cubic Mn8N (Fm-3m)
functional: MACE-MPA-0 (machine-learned potential)
bulk modulus: 157 GPa

cubic CoFeTaSi (F-43m)
functional: GGA-PBEsol
bulk modulus: 252 GPa

MoRuGe (P-6m2)
functional: HSE06 hybrid DFT
bulk modulus: 266 GPa

hexagonal Ta2SiC (P6_3/mmc)
functional: GGA-PBEsol
bulk modulus: 238 GPa

monoclinic ZnBa2O2Br2 (C2/m)
functional: HSE06 hybrid DFT
bulk modulus: 34 GPa

tetragonal SnRh2Y (I4/mmm)
functional: HSE06 hybrid DFT
bulk modulus: 151 GPa

tetragonal RhRuSrP2 (I-4m2)
functional: SevenNet-l3i5 (machine-learned potential)
bulk modulus: 84 GPa

cubic GaCuIrMg (F-43m)
functional: HSE06 hybrid DFT
bulk modulus: 144 GPa

cubic TiWTa2 (F-43m)
functional: GGA-PBEsol
bulk modulus: 207 GPa

rhombohedral AgBaCl6 (R-3m)
functional: PET-MAD-S 1.6 (machine-learned potential)
bulk modulus: 29 GPa

orthorhombic ZnCuPt2 (Cmmm)
functional: GGA-PBEsol
bulk modulus: 215 GPa

FePt2In (P4/mmm)
functional: GGA-PBEsol
remark: not the ground state
bulk modulus: 193 GPa

triclinic SnCdAgCuSSe3 (P1)
functional: GGA-PBEsol
bulk modulus: 60 GPa

orthorhombic ScSi (Pnma)
functional: PET-OMAD-S (machine-learned potential)
bulk modulus: 102 GPa

orthorhombic Zn2Y3 (Cmmm)
functional: GGA-PBEsol
bulk modulus: 51 GPa

monoclinic GaInAlBSb2As2 (Pm)
functional: PET-MAD-S 1.6 (machine-learned potential)
bulk modulus: 62 GPa